Simulation summary

HSE06 hybrid DFT gives samarium(III) phosphate (#14) (remark: 4f levels left out) a calculated smallest direct gap of 7.64 eV.

DD-RSH-CAM with spin-orbit coupling predicts that CaWO4 (I41/a) (on the r2SCAN structure) has a calculated smallest direct gap of 7.30 eV.